DFT results

CaFeTeO6 in P312 / r2SCAN+U / density 4.65 g/cm3 / energy relative to competing phases 33 meV atom⁻¹
LiY2Al2O5S2 in Immm / DFT (r2SCAN) / density 4.05 g/cm3 / energy relative to competing phases 193 meV atom⁻¹ / cohesive energy 5.94 eV atom⁻¹ / electronic DOS g(E<sub>F</sub>) 0.27 per eV per atom
monoclinic Ir<sub>3</sub>Si<sub>5</sub> in #14 / DFT (r2SCAN) / density 10.07 g/cm3 / energy relative to competing phases -48 meV atom⁻¹ / cohesive energy 6.25 eV atom⁻¹; vs expt.: density = 10.17 g/cm³ (monoclinic)
orthorhombic Cd<sub>2</sub>HgTe<sub>3</sub> in #36 / r2SCAN+rVV10 / density 6.45 g/cm3 / energy relative to competing phases 8 meV atom⁻¹ / cohesive energy 2.21 eV atom⁻¹
orthorhombic RhScSi in #62, non-spin-polarized / DFT (r2SCAN) / density 6.12 g/cm3 / cohesive energy 5.89 eV atom⁻¹ / electronic DOS g(E<sub>F</sub>) 0.348 per eV per atom
cubic ScTi<sub>2</sub>W in #225 / DFT (r2SCAN) / density 7.57 g/cm3 / energy relative to competing phases 164 meV atom⁻¹ / cohesive energy 5.20 eV atom⁻¹ / electronic DOS g(E<sub>F</sub>) 1.02 per eV per atom
Bi2MoO6 in Cmce / DFT (r2SCAN) / density 8.41 g/cm3 / energy relative to competing phases 59 meV atom⁻¹ / cohesive energy 4.71 eV atom⁻¹; vs expt.: Bi2MoO6 (γ, Pca21): density = 8.25 g/cm³ (X-ray density, X-ray diffraction)
orthorhombic ScTe<sub>3</sub> in #63 / rev-vdW-DF2 / density 6.34 g/cm3 / energy relative to competing phases 58 meV atom⁻¹ / electronic DOS g(E<sub>F</sub>) 0.307 per eV per atom
V6MnGe in Pm-3 / DFT (r2SCAN) / density 6.87 g/cm3 / energy relative to competing phases 28 meV atom⁻¹ / cohesive energy 4.62 eV atom⁻¹ / electronic DOS g(E<sub>F</sub>) 0.76 per eV per atom
tetragonal O<sub>4</sub>Pd<sub>2</sub>Th in #88 / DFT (r2SCAN) / density 9.44 g/cm3 / cohesive energy 5.71 eV atom⁻¹
cubic Be<sub>17</sub>Ca<sub>12</sub>O<sub>29</sub> in #216 / DFT (r2SCAN) / density 2.68 g/cm3 / energy relative to competing phases 21 meV atom⁻¹ / cohesive energy 6.02 eV atom⁻¹
orthorhombic CaGe in #63 / optB86b-vdW / density 3.86 g/cm3 / energy relative to competing phases -49 meV atom⁻¹ / electronic DOS g(E<sub>F</sub>) 0.43 per eV per atom
monoclinic Ge<sub>2</sub>O<sub>6</sub>Sn in #15 / DFT (r2SCAN) / density 5.00 g/cm3 / energy relative to competing phases 78 meV atom⁻¹ / cohesive energy 4.88 eV atom⁻¹
cubic BiTe<sub>3</sub>Y<sub>4</sub> in #221 / r2SCAN+rVV10 / density 6.68 g/cm3 / energy relative to competing phases 16 meV atom⁻¹ / cohesive energy 4.89 eV atom⁻¹ / electronic DOS g(E<sub>F</sub>) 0.51 per eV per atom
rock salt scandium monosulphide in #225 / DFT (r2SCAN) / density 3.62 g/cm3 / energy relative to competing phases 16 meV atom⁻¹ / cohesive energy 5.60 eV atom⁻¹ / electronic DOS g(E<sub>F</sub>) 0.51 per eV per atom; vs expt.: density = 3.66 g/cm³ (NaCl type, 298 K)
Mg2Ge3O8 in P4332 / DFT (r2SCAN) / density 4.67 g/cm3 / energy relative to competing phases 47 meV atom⁻¹ / cohesive energy 5.09 eV atom⁻¹
cubic Co<sub>7</sub>Fe in #225 / DFT (r2SCAN) / density 8.87 g/cm3 / energy relative to competing phases 43 meV atom⁻¹ / cohesive energy 4.73 eV atom⁻¹ / electronic DOS g(E<sub>F</sub>) 0.60 per eV per atom
orthorhombic CsHgI<sub>3</sub> in #51 / r2SCAN+rVV10 / density 5.39 g/cm3 / energy relative to competing phases 28 meV atom⁻¹ / cohesive energy 2.07 eV atom⁻¹
trigonal BiPt<sub>2</sub>Te<sub>3</sub> in #156 / r2SCAN+rVV10 / density 10.76 g/cm3 / energy relative to competing phases 0 meV atom⁻¹ / cohesive energy 4.11 eV atom⁻¹ / electronic DOS g(E<sub>F</sub>) 0.268 per eV per atom
tetragonal CuIn<sub>5</sub>Te<sub>8</sub> in #111 / r2SCAN+rVV10 / density 5.76 g/cm3 / energy relative to competing phases 7 meV atom⁻¹ / cohesive energy 3.07 eV atom⁻¹
AlCr4S8 in F-43m / DFT (r2SCAN) / density 3.39 g/cm3 / energy relative to competing phases 21 meV atom⁻¹ / cohesive energy 4.20 eV atom⁻¹ / electronic DOS g(E<sub>F</sub>) 0.70 per eV per atom
rhombohedral La<sub>3</sub>Pd<sub>4</sub> in #148 / DFT (r2SCAN) / density 8.50 g/cm3 / energy relative to competing phases 8 meV atom⁻¹ / cohesive energy 4.88 eV atom⁻¹ / electronic DOS g(E<sub>F</sub>) 0.60 per eV per atom
orthorhombic pentamagnesium digallide (Mg<sub>5</sub>Ga<sub>2</sub>) in #72 / DFT (r2SCAN) / density 3.09 g/cm3 / energy relative to competing phases -11 meV atom⁻¹ / cohesive energy 2.18 eV atom⁻¹ / electronic DOS g(E<sub>F</sub>) 0.34 per eV per atom
hexagonal C<sub>2</sub>InTh<sub>3</sub> in #194 / DFT (r2SCAN) / density 9.78 g/cm3 / energy relative to competing phases 2 meV atom⁻¹ / cohesive energy 6.33 eV atom⁻¹ / electronic DOS g(E<sub>F</sub>) 0.73 per eV per atom